Calculated properties

Fe2CoNi3 (space group P-3m1) by EAM (force field) => compression modulus 155 GPa
CdPbP2 (space group I-42d) by PBEsol => compression modulus 58 GPa
Ca2LaGa6 (space group P6/mmm) by PET-MAD-S 1.6 (machine-learned potential) => compression modulus 55 GPa
ordered BaIn1.5Ga0.5O4 (space group R-3m) by MACE-MPA-0 (machine-learned potential) => compression modulus 99 GPa
Hf6NiSe2 (space group P-62m) by PET-OMat-S (machine-learned potential) => compression modulus 120 GPa
ordered Sn0.75Ge0.25SeS (space group P1) by SevenNet-l3i5+D3(BJ) (machine-learned potential) => compression modulus 15 GPa
CrCo4Rh4 (space group Cm) by MACE-MPA-0 (machine-learned potential) => compression modulus 215 GPa
CaNi2Ga (space group P63/mmc) by PBEsol => compression modulus 72 GPa
Cu3SbTe4 (space group I-42m) by PBEsol => compression modulus 58 GPa
BaGeAsP (space group I212121) by MACE-MPA-0 (machine-learned potential) => compression modulus 44 GPa
Ni6AgBi (space group P4/mmm) by r2SCAN => compression modulus 161 GPa
MgLaRhSi2 (space group F222) by MACE-MPA-0 (machine-learned potential) => compression modulus 105 GPa
Nb2WRh3Al6 (space group Cmmm) by HSE06 => compression modulus 190 GPa
CsKLaBiSe4 (space group P2/m) by PBEsol => compression modulus 35 GPa
Zn2InPN4 (space group Pmn21) by PET-MAD-S 1.6 (machine-learned potential) => compression modulus 175 GPa
ScAu4 (space group I4/m) by r2SCAN => compression modulus 144 GPa